MoNb3 (Immm)
functional: PBEsol+SOC
D(E) averaged from about 0.2 eV below to about 0.2 eV above EF: 0.988 states/eV per atom

N3Y2Zr (P-3m1)
functional: MS-B86bl
E_f: -1.68 eV atom⁻¹